Compound  Case  Functional  Remark  Result
indium gallium oxide (amorphous, 1 In per 1 Ga)  O atom (bonded to 1 In and 2 Ga at 1.85 to 2.19 Å), non-defective cell, melt-quench realization 5  HSE06 on r2SCAN geometries  such values missed their lab check; a learned potential made the glass  ¹⁷O quadrupolar coupling constant C_Q 5.65 MHz
the reaction SiH(CH3)3* → SiH(CH3)2* + CH3* on Ru(0001) precovered with 3.1 Me-amd per nm²  1.59 nm² cell, Me-amd: N,N'-dimethylacetamidinate  harmonic transition-state theory on r2SCAN+rVV10//rev-vdW-DF2  the same calculation in rev-vdW-DF2 missed its lab check on clean surfaces' barriers; the barrier may be too high, as the path starts above the reactants' lowest state; the barrier may be too low, as DFT didn't follow the whole path; may be too fast, as any rise to the separated fragments isn't counted  200 °C forward rate constant, log10(k/s⁻¹) -12.4; 300 °C forward rate constant, log10(k/s⁻¹) -8.1; 400 °C forward rate constant, log10(k/s⁻¹) -5.0; log10 γ (reaction probability per gas-phase collision with the surface, no blocking by the layer, 300 °C) -20.5
Si(111) terminated with one Cl per outermost Si atom  etch step (*Si)3SiCl + H(g) → (*Si)2SiHCl + *Si• (H• breaking the Si-Si back bond), 1.15 nm² slab cell  r2SCAN+rVV10  this method missed its lab check on barriers; semilocal DFT tends to lower or remove radicals' barriers; the saddle may be that of another motion  energy barrier from the adsorbed state 0.22 eV; saddle-point energy relative to the separated reactants 0.17 eV; activation barrier in the reverse direction 0.75 eV; overall barrier (largest rise from any state to a later one) 0.22 eV
gas-phase protolysis MnCp2 + CH3SH → Mn(CH3S)Cp + CpH  -  ωB97X-D3(BJ)  a ground state's spin is unsure  length of the first reactant's manganese–carbon bond undergoing reaction 2.39 Å; Mayer bond order in reactant 1 of the Mn–C bond involved in the reaction 1.41; q_Hirshfeld(Mn) in the first reactant 0.37 e
one CH₄ molecule on suspended monolayer h-BN containing an 16-atom pore of four rings fused as in pyrene, edged by 10 atoms each terminated with one H  inequivalent top and bottom sides of the relaxed defect, top assigned to one of them by convention  rev-vdW-DF2 on r2SCAN+rVV10 geometries  r2SCAN+rVV10 missed its lab check on the few such cases measured; the top lies outside the opening, and another way may avoid it; partly strain, at r2SCAN+rVV10's lattice constant; only a gas that has settled in a well meets a barrier  transition-state energy E_TS for crossing the membrane, relative to the free gas -0.116 eV
a-In–Ga–Zn–O with cation ratio In:Ga:Zn = 1:4:1  Ga atom (bonded to 5 O; 3.86 Å from the defect) at interstitial H (charge +1; as a hydroxyl; nearest metals Zn at 2.4 Å, Ga at 2.6 Å, In at 2.7 Å, Ga at 2.9 Å and Ga at 3.3 Å)  HSE06 on r2SCAN geometries  such values missed their lab check; a learned potential made the glass  nuclear quadrupole coupling constant C_Q of ⁷¹Ga -27.0 MHz
regular Si atom (as a self-trapping site) near the interface of SiO2 on Si3N4  a-SiO₂ side, 0.8 Å from interface 2, local coordination 1 N + 3 O  DFT (r2SCAN)  one site in one model; one charge is only metastable; the same calculation in HSE06 missed its lab check  thermodynamic charge-state transition energy (0/-1) measured from the valence band top of amorphous Si₃N₄ 3.88 eV
GeS₂ (amorphous)  reaction Ge-S + NH3 → Ge-NH2 + H-S of one molecule with one Ge-S bond, one typical bond, r = 2.22 Å, θ(Ge–S–Ge) = 100°, nearest neighbors of attacked Ge: 4 S, of leaving S: 2 Ge  r2SCAN+rVV10  barely checked against measurements; a learned potential made the glass; other bonds change too; probably about 0.2 eV too low, to judge by coupled cluster on molecules; the highest of 2 saddles  transition-state energy relative to the gas-phase molecule and pristine glass 1.10 eV
a free-standing (001) film of 6 cation layers cut from monoclinic (P21/c) HfO2  2×1 cell, bare, doped with 1 N for O and 1 F for O per 53 Å² cell, dopants in the second cation layer  one-shot HSE06 on r2SCAN+rVV10 orbitals and geometries  not checked against measurements; the k-mesh can miss a band edge  dopant-side surface ionization potential 7.74 eV; energy from the valence band maximum to the vacuum level at the far face 8.17 eV; EA (surface nearest the dopants) 2.76 eV; E_vac − E_CBM at the far surface 3.19 eV; calculated band-gap energy (counting any surface states) 5.0 eV
N on Si's site near the interface of pseudomorphic Si0.75Ge0.25 on Si(001)  3.7 Å deep on the Si side of interface 1, 4 Si bonds at the site  hybrid DFT (HSE06)  one site in one model; this method missed its lab check  thermodynamic charge transition level ε(+1/0) referenced to the Si₀.₇₅Ge₀.₂₅ valence band maximum 0.17 eV; E_CBM(Si₀.₇₅Ge₀.₂₅) − ε(+1/0) 0.74 eV; +1/0 trap level above the silicon valence band edge 0.43 eV; (+1/0) charge transition level below the CBM of Si 0.69 eV; thermodynamic charge transition level ε(0/-1) referenced to the Si₀.₇₅Ge₀.₂₅ valence band maximum 0.62 eV; E_CBM(Si₀.₇₅Ge₀.₂₅) − ε(0/-1) 0.29 eV
Mn-decorated Σ9 (221)[1-10] symmetric tilt grain boundary in bcc Mo  substitutional at Mo site, 3.36 solute atoms/nm²  PBEsol + Landauer transport  the same calculation in r2SCAN missed its lab check on pure metals' clean boundaries; the functionals differ widely on the added resistance; what a magnetic solute adds depends strongly on the functional; the functionals differ on the solute's moment; may not be converged; its magnetic state is unsure  specific resistance of the spin-up channel 1.51 fΩ m²; spin-down specific resistance 1.51 fΩ m²
initially clean rutile SnO₂(110) with 1.6 adsorbed HF molecules per nm²  1.29 nm² slab cell  r2SCAN+rVV10  from a provisional projection; sensitive to the slab's thickness  H-O ICOHP (avg.), added H attached to 1 O -9.22 eV; average covalent bond order ICOBI between H and O for newly added H bonded to 1 O 0.76
a free-standing (001) film of 6 cation layers cut from polar orthorhombic (Pca21) ZrO2  polar axis c, 1×2 cell, with 2 × (OH⁻ added on the positive face and H⁺ added on the negative face), doped with 1 Ta for Zr and 1 N for O per 53 Å² cell, dopants in the middle layers  r2SCAN on r2SCAN+rVV10 geometries  not checked against measurements  Ta incorporation energy (source: monoclinic TaON, sink: monoclinic ZrO₂) 0.451 eV per Ta
dissociation of cyclic CH(SiCl)CHCHCHCH* into (Cp)* + SiCl* on Si/Ti-terminated Ti₅Si₃(0001)  -  RPBE//rev-vdW-DF2  the program warned about an electronic state; only an estimate, as no saddle converged  activation barrier relative to the adsorbed reactant 0.01 eV
C₂H₆ adsorption on OH- and H-covered Ge(100)-2×1, one OH and one H per dimer, all OH on the same side of the row  intact molecule, surface coverage 0.78 nm^-2  rev-vdW-DF2//r2SCAN+rVV10  not checked against measurements  ΔE_ads (negative means binding) -0.20 eV
a 3-atom Pt cluster on β-Si3N4(10-10) with 4.5 NH2 and 4.5 NH per nm²  lowest form found, unreacted with the surface  r2SCAN+rVV10  this method missed its lab check; an atom lies within the surface; may include a change of the surface itself  energy released per atom when isolated adatoms aggregate into the cluster (positive if exothermic) 1.23 eV; ΔE for detaching one adatom to infinite separation on the surface 2.37 eV
ferroelectric orthorhombic (Pca2_1) Hf₀.₅Zr₀.₅O₂(111) sandwiched between short-circuited Rh(111) electrodes  6 cation planes thick, ordered alloy, fcc Rh strained to fit the film, abrupt single-domain model, polarization counted from cubic fluorite, with 1 O removed for each outermost cation at its top interface, at the bottom electrode  LDA on r2SCAN+rVV10 geometries  the same calculation in r2SCAN+rVV10 missed its lab check; includes any change in the interface's bonding  Φ_n(P away from electrode) − Φ_n(P toward electrode) -0.17 eV
H interstitial near the amorphous La₂O₃/amorphous SiO₂ interface  2.4 Å inside a-SiO₂ from interface 1, coordinated by 1 O (q = +1) or 1 Si (q = -1)  HISS  one site in one model; shallow levels aren't counted; includes a wider rearrangement of the stack  equilibrium charge state for E_F = E_VBM of a-La₂O₃ 1 e; thermodynamically stable charge state for E_F at the a-La₂O₃ CBM -1 e
interstitial H in amorphous Sn-Zn-O with an Sn/Zn atomic ratio of 1/2  structure 6, 154 atoms per cell  HSE06 (relaxed in HSE06) + transition-state theory with r2SCAN prefactors  a learned potential made the glass; the activation energy is too high, to judge by measurements on In-Ga-Zn oxides; the highest saddle's energy is only estimated  log₁₀ D_q (cm² s⁻¹), q = +1, at 100 °C -16.8; log₁₀ D_q (cm² s⁻¹), q = +1, at 200 °C -13.5; log₁₀ D_q (cm² s⁻¹), q = +1, at 300 °C -11.3; log₁₀ D_q (cm² s⁻¹), q = +1, at 400 °C -9.8
indium gallium oxide (amorphous, 3 In per 1 Ga)  In atom (neighbours O at 2.07, 2.19, 2.21, 2.24 and 2.31 Å; H at 1.80 Å; nearest metal Ga at 3.07 Å; 1.8 Å from the defect) at interstitial H (charge -1; as H on metal; nearest metals In at 1.8 Å, In at 1.9 Å, In at 2.9 Å, In at 3.2 Å and In at 3.3 Å)  DFT (r2SCAN)  not checked against measurements; a learned potential made the glass; usually not the lowest form at this charge; without the cell's charged background, about 0.2 eV higher per unit of positive charge; with the core hole its sign may differ  ΔE_B(In 1s, initial state) with respect to the pristine-film In average -0.24 eV; initial-state ΔBE(In 1s) vs. the same atom without the defect -0.21 eV
low-density SiO₂ glass  reaction Si-O + H2 → Si-H + H-O of one molecule with one Si-O bond, with the unreacted molecule near a typical 1.61 Å bond between the Si to be attacked (4 O neighbors) and the leaving O (2 Si neighbors, bond angle 146°)  r2SCAN+rVV10  the glass is a bond-switching model  partial charge of the attacked silicon from Bader analysis 3.26 e; leaving O Bader charge -1.63 e; Bader charge on the attacking H atom of the molecule 0.00 e; QTAIM charge of the transferred H atom 0.00 e
Ge–Ge bond cleavage by water in the Ge cluster model Ge(GeH₃)(OH)₂-GeH₃ in the aqueous phase  direct mechanism in pure water, no adduct, 2 extra explicit H2O, alternative to the lowest-energy path found  ωB97M-V/C-PCM//B3LYP-D4  this method missed its lab check; ωB97M-V's barriers for Ge and SiGe are far above those from measured etch rates  Gibbs energy of activation at 25 °C taken as the largest increase from the reactants or any preceding minimum 148.7 kJ/mol
Mo(110)/a-Al₂O₃/Mo(110)  Al atom (bonded to 4 O at 1.83 to 2.01 Å and 2 Mo at 2.80 to 3.14 Å; 2.4 Å into the amorphous Al2O3 from the electrode's outer plane) in a stack  DFT (r2SCAN)  one small model of the interface; the stack has a lower, rebuilt form  ground-state Bader charge of Al 2.27 e; number of electrons gained by the core-ionized atom in bands within ~1 eV of E_F 0.04
reaction SiH3Cl* → SiH2Cl* + H* on Si-terminated IrSi(011) (axes b < a < c) precovered with 4.4 PF3 per nm²  slab cell with a surface area of 1.57 nm²  r2SCAN+rVV10//rev-vdW-DF2  not checked against measurements  reaction energy with each species adsorbed separately -1.02 eV